When MoO₂Cl₂* dissociation into MoO₂Cl* and Cl* on Si-terminated Mo₃Si(110) with 11.8 preadsorbed O atoms per nm² (surface cell area 1.35 nm²) is calculated with RPBE//rev-vdW-DF2 (remark: the layer has a lower arrangement that the search missed; the surface itself rearranges; the layer rearranges into a higher form than its reference, and a lower one may exist; any barrier to entering the layer is left out), the ETS relative to the gas-phase reactant is 1.35 eV. When HCOOH* → HCOO* + H* on Mo(110) precovered with 1.7 (CH₃)₃CN/nm² (surface cell area 1.75 nm²) is calculated with r²SCAN+rVV10//rev-vdW-DF2 (remark: the same calculation in rev-vdW-DF2 missed its lab check on clean surfaces' barriers; any barrier to entering the layer is left out; further bonds break past the saddle), the ETS relative to the gas-phase reactant is -1.54 eV.